We ran r2SCAN+rVV10 on Al3AsSe3 in #36 and found that its shear modulus is 30 GPa and its Young's modulus is 75 GPa.
When the Ge7Si9 (1-31) surface in #1 is calculated with DFT (r2SCAN) (remark: may be polar), the surface energy is 1.44 J/m².
When MgCoGa2 in Pnma is calculated with DFT (r2SCAN), the bulk modulus is 107 GPa.
When Al3Pt6Ge2Si in #4 is calculated with DFT (r2SCAN), the shear modulus is 67 GPa and the Young's modulus is 177 GPa.